Simulation summary

With r2SCAN+rVV10, we obtain for Rb2TiSe3 (space group P-1) a distance to the next valence band of 0.08 eV.
Calculations on C17H16ClNO2 (space group P-1) with r2SCAN+rVV10 yield a distance to the next valence band of 0.01 eV.
Calculations on RhNbO4 (space group C2/m, monoclinic) with r²SCAN yield a distance to the next valence band of 0.33 eV.
With r²SCAN, we obtain for SrPO3F (strontium monofluorophosphate) (space group P2_1/c, monoclinic) a distance to the next valence band of 0.00 eV.
With r²SCAN, we obtain for Li2MgPd3O8 (space group R-3m, rhombohedral) a distance to the next valence band of 0.40 eV.
With r2SCAN+rVV10, we obtain for RbPbYO3 (space group P2_1/m, monoclinic) a distance to the next valence band of 0.06 eV.
With r2SCAN+rVV10, we obtain for Nd2Te3 (neodymium(III) telluride) (space group Pnma, orthorhombic) a distance to the next valence band of 0.26 eV.
Calculations on LaInS2 (space group P6_3/mmc, hexagonal) with r2SCAN+rVV10 yield a distance to the next valence band of 1.03 eV.
Calculations on C12H12AgNO3S (space group P2_1, monoclinic) with r2SCAN+rVV10 yield a distance to the next valence band of 0.04 eV.
With r²SCAN, we obtain for NASICON-type TlTi2(PO4)3 a distance to the next valence band of 0.04 eV.
With r²SCAN, we obtain for RaScF5 (space group Cmcm, orthorhombic) a distance to the next valence band of 0.01 eV.
With r²SCAN, we obtain for Tl3Mg2CdF9 (space group P-3m1, trigonal) a distance to the next valence band of 0.17 eV.
Calculations on RbTl2NbBr8 (space group P2/m) with r2SCAN+rVV10 yield a distance to the next valence band of 0.52 eV.
With r²SCAN, we obtain for BaPtO3 (space group P63cm) a distance to the next valence band of 0.00 eV.
Calculations on Bi3GaSe6 (space group Cmc2_1, orthorhombic) with r2SCAN+rVV10 yield a distance to the next valence band of 0.05 eV.
Calculations on BaSr2(AsO4)2 (space group R-3m, rhombohedral) with r²SCAN yield a distance to the next valence band of 0.00 eV.
Calculations on Mo(PO4)2 (space group P-3m1, trigonal) with r2SCAN+rVV10 yield a distance to the next valence band of 0.00 eV.
Calculations on Rb4Cd3Br10 (space group I4/mmm, tetragonal) with r2SCAN+rVV10 yield a distance to the next valence band of 0.00 eV.
With r²SCAN, we obtain for SrMgOsO6 (space group P312) a distance to the next valence band of 0.03 eV.
With r²SCAN, we obtain for Ba2H3I (space group P-3m1, trigonal) a distance to the next valence band of 2.10 eV.
Calculations on InGa2Sb3 (space group Cc, monoclinic) with r2SCAN+rVV10 yield a distance to the next valence band of 0.00 eV.
With r2SCAN+rVV10, we obtain for NaClO2·3H2O (space group P-1, triclinic) a distance to the next valence band of 0.07 eV.
Calculations on Sr3CoScO6 (space group R-3c) with r2SCAN+U yield a distance to the next valence band of 0.16 eV.
Calculations on Ba4Ta2O9 (space group C2/c, monoclinic) with r²SCAN yield a distance to the next valence band of 0.01 eV.